DFT results

When an isolated neutral Sc–Ru atom pair (head-on impact, CM-frame energies, lowest electronic state obtained) is calculated with scalar-relativistic ωB97M-V (remark: not checked against measurements), the minimum internuclear distance at a collision energy of 1000 eV is 0.582 angstrom and the minimum internuclear distance at a collision energy of 3000 eV is 0.3999 angstrom.

We ran scalar-relativistic LDA on an isolated pair of neutral H and Ni atoms (lowest electronic state found, head-on collision, by centre-of-mass energy) (remark: not checked against measurements) and found that its minimum internuclear distance at a collision energy of 1000 eV is 0.1565 angstrom and its minimum internuclear distance at a collision energy of 3000 eV is 0.0781 angstrom.

We ran scalar-relativistic ωB97M-V on an isolated neutral Fe–Zr atom pair (head-on impact, CM-frame energies, lowest electronic state obtained) (remark: not checked against measurements) and found that its minimum internuclear distance at a collision energy of 1 eV is 1.583 angstrom, its minimum internuclear distance at a collision energy of 3 eV is 1.504 angstrom, its minimum internuclear distance at a collision energy of 10 eV is 1.368 angstrom, its minimum internuclear distance at a collision energy of 30 eV is 1.203 angstrom, its minimum internuclear distance at a collision energy of 100 eV is 0.989 angstrom and its minimum internuclear distance at a collision energy of 300 eV is 0.794 angstrom.

We ran scalar-relativistic MP2 on an isolated neutral Xe–Hf atom pair (head-on impact, CM-frame energies, lowest electronic state obtained) (remark: not checked against measurements) and found that its minimum internuclear distance at a collision energy of 300 eV is 1.007 angstrom.

When an isolated pair of neutral He and Ba atoms (lowest electronic state found, head-on collision, by centre-of-mass energy) is calculated with scalar-relativistic LDA (remark: not checked against measurements), the minimum internuclear distance at a collision energy of 1000 eV is 0.2948 angstrom and the minimum internuclear distance at a collision energy of 3000 eV is 0.1713 angstrom.

We ran scalar-relativistic CCSD(T) on an isolated neutral La–Hf atom pair (head-on impact, CM-frame energies, lowest electronic state obtained) (remark: not checked against measurements; lacks spin-orbit coupling, which matters here) and found that its minimum internuclear distance at a collision energy of 1 eV is 2.044 angstrom, its minimum internuclear distance at a collision energy of 3 eV is 1.955 angstrom, its minimum internuclear distance at a collision energy of 10 eV is 1.774 angstrom, its minimum internuclear distance at a collision energy of 30 eV is 1.545 angstrom, its minimum internuclear distance at a collision energy of 100 eV is 1.259 angstrom and its minimum internuclear distance at a collision energy of 300 eV is 1.003 angstrom.

When an isolated neutral Sr–Hf atom pair (head-on impact, CM-frame energies, lowest electronic state obtained) is calculated with scalar-relativistic LDA (remark: not checked against measurements; lacks spin-orbit coupling, which matters here), the minimum internuclear distance at a collision energy of 1 eV is 2.191 angstrom, the minimum internuclear distance at a collision energy of 3 eV is 1.995 angstrom, the minimum internuclear distance at a collision energy of 10 eV is 1.738 angstrom, the minimum internuclear distance at a collision energy of 30 eV is 1.471 angstrom and the minimum internuclear distance at a collision energy of 100 eV is 1.181 angstrom.

We ran scalar-relativistic r2SCAN on an isolated pair of neutral P and Mo atoms (lowest electronic state found, head-on collision, by centre-of-mass energy) (remark: not checked against measurements) and found that its minimum internuclear distance at a collision energy of 1 eV is 1.684 angstrom, its minimum internuclear distance at a collision energy of 3 eV is 1.620 angstrom, its minimum internuclear distance at a collision energy of 10 eV is 1.477 angstrom, its minimum internuclear distance at a collision energy of 30 eV is 1.278 angstrom, its minimum internuclear distance at a collision energy of 100 eV is 1.017 angstrom and its minimum internuclear distance at a collision energy of 300 eV is 0.774 angstrom.